gallium arsenide (110) surface, t_film = 4.0 Å by PBE+SOC (remark: doubtful: it includes the strain energy of another functional's geometry) → surface energy 0.46 J m-2 [experiment: surface energy 0.87 J/m² ((110) face, fracture energy, fracture experiments)]